Simulation summary

DFT (PBEsol) run on orthorhombic Mo2O5 (space group Cmmm, #65) finished: atomic volume = 13 Å³ per atom